Simulation summary

Formula; Space group; System; Functional; Remark; Result
amorphous In-Ga-Zn oxide (In:Ga:Zn = 5:1:6); -; "O atom (of a hydroxyl; neighbours In at 2.15 Å (which has 5 O), In at 2.20 Å (6 O), Zn at 2.27 Å (5 O); H at 0.973 Å; 0.97 Å from the defect) at interstitial H (charge +1; as a hydroxyl; nearest metals Zn at 2.3 Å, In at 2.4 Å, In at 2.5 Å, Zn at 2.6 Å and In at 3.0 Å)"; LAK with a full core hole on r2SCAN geometries; "such values missed their lab check; a learned potential made the glass"; "shift in the O K-edge absorption threshold with respect to the same atom without the defect 2.24 eV; E_centroid(with defect) − E_centroid(without defect) for the same atom's O K-edge absorption 0.87 eV"
a-AlN; -; reaction Al-N + H2 → Al-H + H-N of one molecule with one Al-N bond, at one 2.04 Å bond picked for a low transition state, with the attacked Al bonded to 4 N, and the leaving N to 4 Al at angles of 87°, 114° and 116° to the bond, with the molecule beside it, before it reacts; r2SCAN+rVV10; a learned potential made the glass; "Bader charge on Al at the site of attack 2.40 e; atoms-in-molecules (AIM) net charge of the leaving nitrogen -2.36 e; q_Bader(attacking H of the molecule) -0.04 e; net Bader charge on the transferring H -0.04 e"
monoclinic hafnium(IV) oxide; -; complex formed by nitrogen in an interstitial position and a silicon substitutional on hafnium (N_i–Si_Hf), charge +3, C1 symmetry, local vibrational mode: the 3rd highest of 4; r²SCAN; "its lab check passed, but had no case like this; may lie within the host's longitudinal optical band"; "wave number within the harmonic approximation 852 cm^-1; ν̃_harm (¹⁴N → ¹⁵N at the defect's N) 843 cm^-1; harmonic LVM frequency ω with ³⁰Si instead of ²⁸Si as the defect Si atom 851 cm^-1; harmonic vibrational frequency with ¹⁸O substituted for ¹⁶O at an O site 1.38 Å from the defect N atom 841 cm^-1"
F-precovered Ir(111) (13.6 F per nm²) with adsorbed HCO; -; surface cell area 1.03 nm²; RPBE//rev-vdW-DF2; the same calculation in rev-vdW-DF2 missed its lab check on clean surfaces; "formation energy E_f with respect to gaseous CH4, H2O and H2 1.74 eV; shift in adsorption energy vs. the clean surface (positive if weaker) -0.05 eV"
interstitial H in amorphous In-Zn-O with an In/Zn atomic ratio of 5/1; -; net charge -1, bond lengths: H-Zn 1.70 Å, H-In 1.90/2.26 Å, closest H-O contact: 2.35 Å; r²SCAN; "a learned potential made the glass; this method's wavenumbers just missed their lab check"; "highest H vibrational frequency in the harmonic approximation 1428 cm^-1; net charge on H by Bader partitioning -0.45 e"
tetragonal P42/nmc Hf0.5Zr0.5O2 with La and Ta substituting 12.5% and 12.5% of the cations, respectively; -; no applied stress, one SQS realization with cell contents Hf12Zr12La4Ta4O64; r²SCAN; "the same calculation in r2SCAN+rVV10 missed its lab check; the tetragonal cell is distorted, and is tetragonal only on average"; "average clamped static dielectric constant 30.1; lowest principal low-frequency permittivity at constant strain, electronic plus ionic 20.6; intermediate principal static dielectric constant (strain-clamped) 32.2; highest principal static relative permittivity at constant strain 37.5"
hydroxylated α-Al2O3 (0001) facet with bridge-bonded OH at a surface concentration of 15.3/nm²; -; "Hf atom (in Cl2HHfO; bonded to O and 2 Cl, and to 3 O of the surface) of the adsorbed product of the step O-HfCl3* + H2O → O-HfCl2(OH)* + HCl (earlier: HfCl4 binds at O-H and loses Cl as HCl), areal coverage of 0.73 per square nanometer"; HSE06 ΔSCF on r2SCAN+rVV10 geometries; "its lab check passed, but had no case like this; its calibration, in a metal, may not carry over; the product may have lower forms; less sure for a transition metal in a compound"; hafnium 4f7/2 ionisation energy referred to the adsorbate-free surface's vacuum level after calibration against a single measured line 20.88 eV
Si at the coincidence interface of Rh(111) with Ta-terminated WC-type TaN(0001); -; one solute atom per 1.00 nm², matched at 16:13 surface cells, rotated by 13.9°, TaN strained by 1.5% and 1.5%; r²SCAN; "not checked against measurements; an idealized interface, with no sites tried inside the TaN; the host has moments that may be an artifact; the conductor would break within itself first"; free-surface segregation energy, solute on the TaN fracture surface, referenced to a substitutional site in bulk rhodium (negative if bound) 0.55 eV
gas-phase silyl group transfer between AlH(CH3)2 and SiHCl3 producing AlH(SiCl3)(CH3) and CH4; -; -; transition-state theory with Eckart tunneling on CCSD(T)//ωB97X-D3(BJ); not checked against measurements; "log10 rate constant (cm3 molecule-1 s-1, 100 °C, high-P limit) -32.4; log10 rate constant (cm3 molecule-1 s-1, 200 °C, high-P limit) -28.7; log10 rate constant (cm3 molecule-1 s-1, 300 °C, high-P limit) -26.2; log10 rate constant (cm3 molecule-1 s-1, 400 °C, high-P limit) -24.4"
amorphous SiO2 of low density; -; reaction Si-O + HF → Si-F + H-O of one molecule with one Si-O bond, at one 1.63 Å bond picked for a low product, with the attacked Si bonded to 4 O, and the leaving O to 2 Si at an angle of 160° to the bond; rev-vdW-DF2 on r2SCAN+rVV10 geometries; "not checked against measurements; the glass is a bond-switching model"; reactant complex energy with respect to the isolated molecule and the empty glass -0.39 eV
the Σ3 (441)/(225)[1-10] asymmetric tilt grain boundary in fcc Al; -; -; r²SCAN; -; nearest-neighbour Al–Al spacing (minimum) 2.72 Å
w-Al0.67Sc0.33N(0001) capacitor (Al(111) electrodes, shorted, V = 0); -; 8 cation planes thick, ordered alloy with zigzag chains of the rarer cation, fcc Al strained to fit the film, abrupt single-domain model, with 1 N removed and 1 O added for each outermost cation at its top interface, polarized toward the top interface; r2SCAN+rVV10; "not checked against measurements; an electrode reconstructed; carriers spilled into the film in r2SCAN+rVV10, so barriers and fields reflect a pinned band edge, not the interface"; normalized out-of-plane polarization P/P_bulk in the middle of the film 93 %
Cu (111), bare; -; "reaction HfCl4 → HfCl3* + Cl* at a full inhibitor layer of butylphosphonic acid (bound by BuPO3H2 → PC4H10O3* + ½ H2; 5.4 per nm²), 1.48 nm² supercell"; rev-vdW-DF2//r2SCAN+rVV10; "not checked against measurements; the inhibitors move aside, over an unknown barrier; the top may be a constrained point on the way into the layer"; "ΔETS (vs. separated reactants) 3.13 eV; shift of the transition-state energy by the inhibitor, inhibited less uninhibited surface, each at its best site 3.77 eV"
acid attack by aqueous H3O⁺ on Si(CH3)3-OSi(CH3)3 that hydrolyzes its Si-O bond; -; explicit solvation by 3 extra waters, 1 molar etchant, direct channel, not via an adduct; ωB97M-V/SMD//B3LYP-D4; "this method missed its lab check; probably too high, as the hydronium must stay beside the bond"; "relative electronic energy of the pre-reactive complex (separated reactants set to zero) -38.9 kJ mol⁻¹; electronic energy of the exit-channel complex relative to the separated-reactant asymptote -21.4 kJ mol⁻¹"
β-Si3N4(0001) with 6.0 NH2 and 6.0 NH per nm²; -; "etch step (*N)2HfF2 + H2O(g) → (*N)HfF2(OH) + *NH (H2O breaking the Hf-N back bond; once the site has reacted with 1 HF; Hf in place of the reacting Si atom; the site also has a dative bond to *NH; the site also has a dative bond to *NH2), 1.50 nm² cell"; r2SCAN+rVV10; not checked against measurements; "ΔE_ads prior to reaction (< 0 when bound) -0.68 eV; relative energy of the product (separated reactants = 0) -1.01 eV"
amorphous InGaZnO4; -; "Ga atom (bonded to 4 O; 2.79 Å from the defect) at interstitial H (charge -1; as H on metal; nearest metals Zn at 1.6 Å, Zn at 1.7 Å, Ga at 2.5 Å, Ga at 2.8 Å and In at 3.5 Å)"; r²SCAN; "not checked against measurements; a learned potential made the glass; usually not the lowest form at this charge; includes a lasting rearrangement of the glass; without the cell's charged background, about 0.2 eV higher per unit of positive charge; with the core hole its sign may differ"; "initial-state contribution to the Ga 1s binding energy shift from the average over Ga atoms in the defect-free film 0.35 eV; initial-state gallium 1s core-electron binding energy minus that of the same atom without the defect -0.01 eV"
Ru(0001), with a quarter layer of O in hcp hollows (2×2); -; "surface Ru atom (bonded to O and 9 Ru, and to C of the adsorbate; 1.1 Å below the adsorbate-free surface's top heavy atom) beside intact adsorbed butanal, coverage 0.99 per nm²"; PBEsol ΔSCF on r2SCAN+rVV10 geometries; its lab check passed, but had no case like this; "Ru 3d5/2 core-level binding energy relative to EF (calibrated against one experimental peak) 279.99 eV; Ru 3d5/2 chemical shift referenced to the substrate's own Ru 3d5/2 line 0.00 eV"
gallium mononitride; -; nitrogen–gallium divacancy (V_N–V_Ga), charge +3, spin 3/2, about Cs symmetry, nucleus: Ga with 4 N at 1.93 to 1.94 Å, 1.94 Å from the atom with the most spin, mean of 2 alike, the lower in isotropic coupling's size of 2 such; HSE; "a state with opposed spins is lower; the ground state is unsure; the isotropic part lacks core polarization"; "⁶⁹Ga isotropic hyperfine coupling -33.1 MHz; dipolar hyperfine coupling T(⁶⁹Ga) (A∥ = A_iso + 2T) 1.24 MHz"
free pair of neutral boron and niobium atoms; -; lowest state identified, atoms colliding head-on, vs. initial relative kinetic energy; scalar-relativistic LDA; not checked against measurements; "r_min(E = 1 eV) 1.361 Å; r_min(E = 3 eV) 1.308 Å; r_min(E = 10 eV) 1.187 Å; r_min(E = 30 eV) 1.009 Å; r_min(E = 100 eV) 0.786 Å; r_min(E = 300 eV) 0.575 Å"
bare (0001)-oriented cobalt surface; -; ordered monolayer of the thiol C8H18S (R-SH → RS* + ½ H2, R = octyl), 4.76 × 10¹⁴ molecules/cm², 1 per cell; optB88-vdW on rev-vdW-DF2 geometries; "this kind of calculation missed its lab check; such changes were mostly too negative; noisy by about 0.05 eV"; overlayer-induced change in work function ΔW -1.84 eV
gas-phase dissociative electron attachment e⁻ + GaCl3(py) → GaCl2(py)⁻ (as loosely held pieces) + Cl; -; py: pyridine; B2GP-PLYP-D3(BJ)//ωB97X-D3(BJ); not checked against measurements; thermochemical threshold at 0 K 2.21 eV
amorphous TiO2 with 4.1 OH per 100 Å² of surface; -; "reaction C4H10O3P* + H2 → BuPO3H2 + H* at a full inhibitor layer of butylphosphonic acid (bound by BuPO3H2 + OH* → PC4H10O3* + H2O; 3.4 per nm²), lateral cell area 1.46 nm², under 10 Pa of gas"; transition-state theory on HSE06-D3(BJ)//r2SCAN+rVV10; "r2SCAN+rVV10 missed its lab check on layers' densities and losses; one patch of a glass that a learned potential made"; "Arrhenius activation energy for desorption of the gaseous product at 250 °C 1.48 eV; log10 of the desorption rate constant of the gaseous product in s⁻¹ at 250 °C 6.4"
bare r-SnO2(110) (rutile phase); -; "surface O atom (bonded to 2 Sn, and to Mo of the adsorbate; 0.1 Å below the adsorbate-free surface's top heavy atom) beside the adsorbed product of the step MoO2Cl2 → MoO2Cl* + Cl*, areal coverage of 0.78 per square nanometer"; HSE06 ΔSCF on r2SCAN+rVV10 geometries; "its lab check passed, but had no case like this; the product may have lower forms"; "oxygen 1s ionisation energy referred to the adsorbate-free surface's vacuum level after calibration against a single measured line 537.31 eV; O 1s chemical shift referenced to the substrate's own O 1s line 0.31 eV"
nonpolar layered hexagonal AlN in which the layers are held flat and indium substitutes for 25% of the cations by filling neighboring basal layers in sequence; -; Al36In12N48 supercell, cell shape and volume relaxed to zero stress; LDA; not checked against measurements; E − Ewz 354.3 meV per formula unit
Ta3B2; #127; monocrystalline with (001) top facet, current flow in the plane of that facet and normal to [100], zero surface specularity; r2SCAN + a Boltzmann size-effect model; "not checked against measurements; its bulk resistivity comes from a calculation that missed its lab check"; "resistivity of a 5 nm wide square wire at 295 K 58.1 μΩ·cm; resistivity of a 10 nm wide square wire at 295 K 34.4 μΩ·cm; resistivity of a 20 nm wide square wire at 295 K 22.3 μΩ·cm"
zirconium(IV) oxide; #137; nitrogen substitutional on oxygen (N_O); DD-RSH-CAM; this method missed its lab check; "(+1/+2) charge transition level above the VBM 2.97 eV; (+1/+2) charge transition level below the CBM 3.70 eV; (−1/+1) charge transition level above the VBM 3.10 eV; (−1/+1) charge transition level below the CBM 3.57 eV"
gas-phase reaction CH2CHCHCH2 → CH2CHCCH2 + H; -; -; optB88-vdW//PBE0-D3(BJ); -; reaction enthalpy at 298 K 402.7 kJ mol⁻¹
the aqueous cleavage of the Si-Si bond of SiH2(OH)-Si(GeH3)3 (a cluster model of SiGe) by HF2⁻; -; 3 further explicit waters, etchant at 1 mol/L, associative path; PBE0-D3(BJ)/SMD//B3LYP-D4; this method missed its lab check; "ΔG(separated reactants → reactant complex) at 25 °C 22.2 kJ mol⁻¹; Gibbs free energy of the first transition state (Si-F bond formation) relative to the separated reactants at 25 °C 60.1 kJ mol⁻¹; Gibbs free energy of the first intermediate (adduct) relative to the separated reactants at 25 °C 39.5 kJ mol⁻¹; ΔG_TS2 (Si-Si breaking, T = 25 °C, relative to the free reactants) 42.5 kJ mol⁻¹; relative free energy of the bond-cleaved second intermediate bearing a new group on its center (25 °C, sum of isolated reactants set to zero) 32.8 kJ mol⁻¹; Gibbs free energy of TS3 (H transfer) relative to the separated reactants at 25 °C 38.0 kJ mol⁻¹"
O vacancy occupied by two H in amorphous In-Ga-Zn oxide with In:Ga:Zn = 1:3:2; -; -; DD-PBE0; "a learned potential made the glass; not checked against measurements"; "standard deviation over vacancy sites of the energy change per H on trapping H from H2 gas, charge 0 for the empty and 0 for the filled vacancy, Fermi level at the conduction band minimum (CBM) 0.08 eV; standard deviation over vacancy sites of the energy change per H on trapping H from H2 gas, charge +2 for the empty and 0 for the filled vacancy, Fermi level at the conduction band minimum (CBM) 0.31 eV"
gas-phase reaction AlF3(AsH3) → AlF3 + AsH3; -; -; PBE0-D3(BJ); -; "R(Al-As_LG) in the reactant, LG = leaving group 2.586 Å; total Mayer-Wiberg bond order to the leaving ligand 0.48; relaxed force constant of the cleaved bond, before cleavage 64 N/m; Bader fragment charge of the leaving ligand before dissociation 0.08 e; unrelaxed electronic dissociation energy 106 kJ mol⁻¹"
phosphorus substituting for cobalt at the Σ5 (310)[001] symmetric tilt grain boundary in fluorite CoSi2; -; solute at its minimum-energy site, area per solute 0.89 nm²; r²SCAN; -; "minimum P-Co distance from the solute 2.25 Å; minimum P-Si distance from the solute 2.38 Å; atoms-in-molecules (AIM) charge of the P solute atom -0.74 e; V_Vor(P solute) 13.6 Å³"
bare cubic TaN(100), distorted; -; reaction MoO2Cl2 → MoO2Cl* + Cl*, 1.54 nm² supercell; r2SCAN+rVV10; "not checked against measurements; a structure isn't fully relaxed; the ideal slab's distortion is peculiar to this cell; the product is barely a minimum"; reaction energy before product desorption, relative to the separated reactants -5.95 eV